compound  symmetry  case  method  remark  result
monoclinic InGaPAs  Cm  -  DFT (PBEsol)  -  volume 24.0 Å³/atom
orthorhombic Ga$_{6}$PAs$_{3}$Sb$_{2}$  Pmm2  -  PBEsol+D3  -  volume 24.1 Å³/atom
monoclinic Sn$_{2}$GeSi$_{3}$N$_{8}$  Pm  -3.6% axial strain in the [001] direction  DFT (PBE)  -  theoretical band gap 1.86 eV
Pb13Si3  P3m1  -  DFT (PBE)  -  density of states within about 0.4 eV of the Fermi level 0.363 states/eV per atom
tetragonal Ba$_{2}$MnHgS$_{4}$  P4/mmm  strained +4.5% in shear between [100] and [001]  DFT (PBE)  -  theoretical band gap 0.00 eV
BaPbHfZrO6  Pmmm  -  DFT (PBEsol)  doubtful  hole mass (harmonic mean over directions) 1.633 m_e
Ta3Te4  P63/m  -  r2SCAN meta-GGA  -  density 9.534 g/cm³; mean distance to the nearest neighbour 2.812 Å; lattice constant a 10.80 Å; lattice constant c 3.629 Å; mean distance from the Ta site to its 8 nearest neighbours 2.880 Å
Sr2HfSnO6  I4/m  -  DFT (PBE)  -  volume 13.8 Å³/atom
trigonal MgCdZnO$_{3}$  P3m1  (0001) in-plane biaxial strain of +0.5%  DFT (PBEsol)  -  volume 13.2 Å³/atom
orthorhombic MgZnO$_{2}$  Cmmm  -  DFT (PBE)  -  formation energy -2.00 eV/atom
tetragonal BiFeO$_{2}$S  P4mm  +1.5% axial strain in the [110] direction  DFT (PBE)  -  largest spin moment on one atom 3.402 μB; energy relative to the unstrained cell 1.934 meV/atom; uniaxial stress, positive in tension 2.487 GPa
BiSb  Fm-3m  -  PBE+D3(BJ)  -  volume 31.8 Å³/atom
trigonal Cd$_{3}$SSe$_{2}$  P3m1  -  HSE06@PBE  -  theoretical smallest direct gap 1.339 eV
hexagonal LiAuSe  P6$_{3}$/mmc  -  PBE+SOC  -  theoretical band gap 0.00 eV
cubic NaTlGeF$_{6}$  F$\bar{4}$3m  -  PET-MAD-S 1.6 (machine-learned potential)  -  formation energy -2.70 eV/atom
orthorhombic PdNi$_{5}$Sn$_{2}$  Pmm2  -  PET-OMat-S (machine-learned potential)  -  shear modulus (Hill average) 51.05 GPa; Young's modulus (Hill average) 138.4 GPa; Poisson's ratio (Hill average) 0.356; longitudinal speed of sound in a polycrystal 4.832 km/s; transverse speed of sound in a polycrystal 2.287 km/s; elastic Debye temperature 321.3 K